Computed values

With HSE06-D3(BJ)//r²SCAN+rVV10, we obtain for the reaction RuCpEt(CO)2 → C9H9O2Ru* + H* (by C-H scission; RuCpEt(CO)2 = dicarbonyl(cyclopentadienyl)(ethyl)ruthenium) on wurtzite CoO(0001) with 5.7 bridging OH per nm² (a model of cobalt's native oxide) (1.40 nm² cell) (remark: not checked against measurements) a reaction energy with the products still adsorbed, referenced to the separated reactants of -0.60 eV.

Calculations on the reaction MoCl5 → MoCl4* + Cl* on W(110) with a (2×1) overlayer of 0.5 ML O in threefold hollow sites (1.13 nm² supercell) with optB88-vdW//r²SCAN+rVV10 (remark: not checked against measurements) yield a reaction energy with the products still adsorbed, referenced to the separated reactants of -3.28 eV.

Calculations on the reaction C5H9O2* → C4H9* + CO2 at a full inhibitor layer of pivalic acid (bound by tBuCOOH → C5H9O2* + ½ H2; 3.9 per nm²) on bare TiN(100) (1.78 nm² cell) with optB88-vdW//r²SCAN+rVV10 (remark: r2SCAN+rVV10 missed its lab check on layers' densities and losses) yield a ΔE_rxn to the separated products of 2.67 eV.

Calculations on the reaction O-H* + Ni(dmap)2 → O-Ni(dmap)* + Hdmap (Ni(dmap)2 = bis(1-dimethylamino-2-propoxo)nickel) at a full inhibitor layer of (dimethylamino)trimethylsilane (bound by SiMe3(NMe2) + H* → SiC3H9* + C2H7N; 2.8 per nm²), less one molecule per cell, on amorphous SiO2 with 4.1×10¹⁴ OH/cm² (1.45 nm² supercell) with ωB97M-V//r²SCAN+rVV10 (remark: not checked against measurements; one patch of a glass that a learned potential made; the slab has a lower form) yield a reaction energy from the separated reactants to the separated products of 0.58 eV.

With optB88-vdW//r²SCAN+rVV10, we obtain for the reaction N-H* + HfCp(NMe2)3 → N-Hf(NMe2)3* + CpH (HfCp(NMe2)3 = (cyclopentadienyl)tris(dimethylamido)hafnium) on amorphous Si3N4 surface with 4.3 NH2 nm⁻² and 4.3 NH nm⁻² (1.16 nm² supercell) (remark: not checked against measurements; its edge-sharing tetrahedra may be unusually reactive; one patch of a glass that a learned potential made; the slab has a lower form) a reaction energy with the products still adsorbed, referenced to the separated reactants of -0.89 eV, a reaction energy from the separated reactants to the separated products of -0.34 eV and a gaseous product desorption energy of 0.55 eV.

With r²SCAN+rVV10, we obtain for the reaction MoCl5 → MoCl4* + Cl* at a full inhibitor layer of butylphosphonic acid (bound by BuPO3H2 → PC4H10O3* + ½ H2; 5.2 per nm²), less one molecule per cell, on clean c-TaN(100), distorted (1.54 nm² supercell) (remark: not checked against measurements; the ideal slab's distortion is peculiar to this cell; the reference layer relaxed to a lower form) a reaction energy with the products still adsorbed, referenced to the separated reactants of -2.88 eV.

Calculations on the reaction Ge-H* + MoCl5 → Ge-MoCl4* + HCl on Si0.5Ge0.5(100), with OH on each dimer's Si and H on its Ge, on alternate sides of the row (1.22 nm² cell) with optB88-vdW//r²SCAN+rVV10 (remark: not checked against measurements; one random arrangement of the alloy) yield a reaction energy from the separated reactants to the separated products of -1.16 eV.

With r²SCAN+rVV10, we obtain for the reaction O-H* + Ru(EtCp)2 → O-Ru(EtCp)* + EtCpH (Ru(EtCp)2 = bis(ethylcyclopentadienyl)ruthenium) on hydroxylated m-HfO2(-111) (2.3 terminal OH/nm², 2.3 bridging OH/nm²) (1.31 nm² supercell) (remark: not checked against measurements) a reaction energy with the products still adsorbed, referenced to the separated reactants of 0.28 eV, a reaction energy from the separated reactants to the separated products of 1.99 eV, an E(separated products) − E(separated reactants), with the surface annealed of 1.64 eV and a gaseous product desorption energy of 1.71 eV.

Calculations on the reaction Si(OH)(OtBu)3 → C12H27O4Si* + H* (by C-H scission; Si(OH)(OtBu)3 = tris(tert-butoxy)(hydroxy)silane) on bare (111) face of copper (1.48 nm² supercell) with optB88-vdW//r²SCAN+rVV10 (remark: not checked against measurements) yield an energy of the adsorbed products relative to the separated reactants, with surface annealing of -0.21 eV.

With HSE06-D3(BJ)//r²SCAN+rVV10, we obtain for the reaction O-H* + Ru(dmpd)2 → O-Ru(dmpd)* + Hdmpd (Ru(dmpd)2 = bis(2,4-dimethylpentadienyl)ruthenium) on amorphous Al2O3 with 7.2 OH per nm² (2.22 nm² cell) (remark: not checked against measurements; one patch of a glass that a learned potential made; the slab has a lower form) a reaction energy with the products still adsorbed, referenced to the separated reactants of -0.31 eV, a reaction energy from the separated reactants to the separated products of 0.32 eV and a gaseous product desorption energy of 0.63 eV.

Calculations on the reaction C2H3O2* + H2O → AcOH + OH* at a full inhibitor layer of acetic acid (bound by AcOH + OH* → C2H3O2* + H2O; 3.8 per nm²) on non-crystalline RuO2 skin on Ru(0001) carrying 3.8 OH groups per nm² (native oxide of ruthenium, modelled) (1.57 nm² supercell) with optB88-vdW//r²SCAN+rVV10 (remark: r2SCAN+rVV10 missed its lab check on layers' densities and losses; its electronic state is in doubt; one patch of a glass that a learned potential made) yield an E(separated products) − E(separated reactants), with the surface annealed of 0.73 eV.

Calculations on the reaction Ru(EtCp)* + H2 → RuH(EtCp)* + H* (with that H on an atom that held the fragment) on amorphous MoO3 with 4.1 OH per nm² (a model of molybdenum's native oxide), carrying the product of O-H* + Ru(EtCp)(dmpd) → O-Ru(EtCp)* + Hdmpd (1.46 nm² cell) with HSE06-D3(BJ)//r²SCAN+rVV10 (remark: not checked against measurements; one patch of a glass that a learned potential made; the precursor's own reaction is doubtful) yield a reaction energy with the products still adsorbed, referenced to the separated reactants of -0.72 eV.